hexagonal cobalt(II) selenide (space group P6_3/mmc), (11-20) surface, slab thickness = 7.1 Å by SevenNet-l3i5 (machine-learned potential) => E_surf 0.1 J/m2
monoclinic Si4C2SnGe (space group Pm) by DFT-r2SCAN => calculated electronic band gap 0.4 eV
Mg2Ga3AlO8 (space group Imm2), neutral Mg vacancy, 28-atom cell, from the pure elements by PW91 (remark: doubtful: it includes the strain energy of another functional's geometry) => E_form 8.7 eV
rhombohedral Ga2Al2AsSb3 (space group R3m) by DFT-PBEsol => a 4.268 angstrom, length of lattice vector c 41.86 angstrom
wurtzite gallium phosphide (space group P6_3mc), (10-10) surface, slab thickness = 10.1 Å by HSE06@PBE => conduction band minimum below the vacuum level 3.5 eV; vs experimental value: GaP (F-43m): electron affinity = 4 eV (300 K)
wurtzite CdS (space group P63mc), neutral Cd vacancy, 36-atom cell by DFT-PBE => mean radial displacement of the defect's first coordination shell (positive outward) -0.034 angstrom, displacement d_max of the most displaced host atom 0.083 angstrom
orthorhombic HfZrTi2O8 (space group C222) by DFT-PBE => calculated density 5.238 g/cm³, avg. NN distance r_NN 1.998 angstrom, a 5.537 angstrom, b lattice parameter 10.20 angstrom, length of lattice vector c 5.537 angstrom, mean bond length at the Zr site for 6-fold coordination 2.089 angstrom
RhCd2 (space group P4/mmm), neutral Cd-on-Rh antisite, under -0.8% of biaxial strain in the (001) plane, 24-atom cell by DFT-PBEsol => DOS near E_F (about ±0.4 eV) 0.361 states/eV per atom
rock-salt hafnium nitride by DFT-PBE => DOS near E_F (about ±0.4 eV) 0.303 states/eV per atom
t-hafnium oxide, (1 0 0) surface, slab thickness = 14.4 Å by r2SCAN+D3(BJ)-ATM => VBM depth below vacuum 6.0 eV
tetragonal B2NAs (space group P-4m2), Te at the As position (Te_As), 1 out of 8 by DFT (LDA) (remark: doubtful: it includes the strain energy of another functional's geometry) => substitutional energy 4.0 eV
tetragonal BaSrZr2O6 (space group I-42m) by MACE-MPA-0+D3(BJ) (machine-learned potential) => formation energy per atom -3.5 eV per atom
rhombohedral ordered TiCl1.5Br1.5 (space group R3), 2D slab, 1 ML by optB88-vdW => DOS near E_F (about ±0.2 eV) 0.774 states/eV per atom, spin polarization around the Fermi energy 100 %, largest single-site spin moment (m_max) 0.899 Bohr magnetons
Si3C2Sn (space group Cm) by DFT-r2SCAN => formation energy per atom 0.6 eV per atom
rhombohedral ordered Hf0.6Zr0.4C (space group R-3m), P at the C position (P_C) (next to 6 Zr), 6.67% P-doped by DFT-PBE => a 3.332 angstrom, length of lattice vector c 40.86 angstrom, average of the 6 shortest interatomic distances from the doping site 2.499 angstrom, ΔV_atom/V_atom 2.643 %
CsLiTeO4 (space group I-4), (100) surface, 15.1 Å film by HSE06@PBE => calculated electronic band gap 4.4 eV
orthorhombic ordered CdS0.875Se0.125 (space group Cmmm), As at the S position (As_S) (site 2 of 3), 1 out of 14 by DFT-PBEsol (remark: doubtful: the moment doesn't fit the electron count, so bands are partly filled on this k-mesh) => total spin magnetic moment of the cell 0.638 Bohr magnetons, largest single-site spin moment (m_max) 0.123 Bohr magnetons
tetragonal Ag2InAlSe4 (space group I-4), (1 0 0) surface, slab thickness = 12.0 Å by DFT-PBEsol => E_surf 0.6 J/m2
WTaO4 (space group P-421m) by SCAN => DOS near E_F (about ±0.4 eV) 0.336 states/eV per atom
orthorhombic ordered FeSe0.5Te0.5 (space group Pmmn), (1 0 0) surface, slab thickness = 5.8 Å by DFT (LDA) => DOS near E_F (about ±0.2 eV) 1.129 states/eV per atom, spin polarization around the Fermi energy -46.03 %, largest single-site spin moment (m_max) 1.468 Bohr magnetons
GeHfSiO6 (space group P2) by DFT-PBEsol => electron effective mass 0.67 m₀
inverse Heusler Mn2RuSi by DFT-PBE (remark: doubtful) => net magnetization 0.5 μ_B/atom
aluminum arsenide, (1 1 0) surface, slab thickness = 4.1 Å by DFT-PBE => E_surf 0.6 J/m2
Mo2GeSi3 (space group Amm2), (010) surface, 4.6 Å film by DFT-PBEsol => electron work function 4.3 eV